DFT results

LAK on r2SCAN geometries predicts that bulk GaAs (F-43m) in which Se substitutes for 6.25% of the As (N_Se = 1.4×10²¹ cm⁻³) (neutral dopants in a periodic supercell, undoped r2SCAN lattice parameters, without SOC) (remark: the same calculation in HSE06 missed its lab check; the sampled k-points may miss some valleys) has an electron optical mass of 0.255 mₑ and a bare plasma frequency ωp of 2.72 eV.
HSE06 on r2SCAN geometries gives β-Ga2O3:Sn (C2/m) with [Sn] = 3.2×10²¹ cm⁻³ (8.33% of the Ga sites) (periodically repeated neutral dopants, site with 6 O neighbors and point symmetry m, r2SCAN lattice constants of the pristine host, no SOC) (remark: this method missed its lab check) an electron optical mass of 0.554 mₑ and a bare plasma frequency ωp of 2.81 eV.
HSE06 on r2SCAN geometries predicts that Hf-doped InGaZnO4 (R3m, 25% of Ga sites substituted, 3.1×10²¹ cm⁻³) (crystal with separate Ga and Zn layers, neutral dopants in a periodic supercell, undoped r2SCAN lattice parameters, without SOC) (remark: this method missed its lab check) has an electron optical mass of 0.598 mₑ and a bare plasma frequency ωp of 2.66 eV.
TASK on r2SCAN geometries gives 4H-SiC (P63mc) with As on 6.25% of the Si sites (3.0×10²¹ cm⁻³) (periodic array of neutral dopants, site beside 4 C (quasi-cubic), at the undoped r2SCAN lattice, site symmetry 3m, no spin-orbit coupling) (remark: the same calculation in HSE06 missed its lab check; another form is close in energy, and other methods may prefer it; the band is ill-defined at some k-points) an electron optical mass of 0.497 mₑ and a bare plasma frequency ωp of 2.90 eV.
HSE06 on r2SCAN geometries gives Bi-doped Si3Ge (P-4m2, 1.5×10²¹ cm⁻³, 12.5% of Ge sites substituted) (periodically doped ordered alloy, neutral impurities, r2SCAN cell parameters from before doping, excluding SOC) (remark: this method missed its lab check; the sampled k-points may miss some valleys) an electron optical mass of 0.420 mₑ and a bare plasma frequency ωp of 2.22 eV.